Calculated properties

Q: What does r2SCAN+D3(BJ)-ATM give for Cd_Zn⁰ (site 1 of 5) in Zn5CdMgO7 (space group R3m, No. 160) (42-atom cell, chemical potentials of the pure elements)?
A: The defect formation energy is 1.09 eV.